{"formula": "IrCo2Ni(11-20)", "sg": "P-6m2", "case": "6.5 Å film", "xc": "HSE06", "remark": "doubtful: it includes the strain energy of another functional's geometry", "surface energy σ [J m-2]": 1.94}
{"formula": "Ru4AuAl5(110)", "sg": "P4/mmm", "case": "4.3 Å film", "xc": "PET-OMat-S (machine-learned potential)", "surface energy σ [J m-2]": 1.88}